[DFT-r2SCAN] Pd2Si (space group P-62m, No. 189), interstitial C (C_i) diffusion, at the highest saddle for diffusion in three dimensions, C next to 2 Si and 3 Pd: smallest ħω of the three localized C modes in a rigid host lattice = 61 meV, second-lowest of the three local vibrational mode energies of C (host atoms fixed) = 62 meV, highest of the three localised-mode energies of carbon (frozen host) = 75 meV
[DFT-r2SCAN] Os (space group P63/mmc, No. 194), interstitial C (C_i) diffusion, at the highest saddle for diffusion along [001], C next to 3 Os: vibrational quantum of C for the lower of two modes orthogonal to the reaction coordinate (rigid host) = 119 meV, higher vibrational energy ħω of C perpendicular to the migration path (host atoms fixed) = 119 meV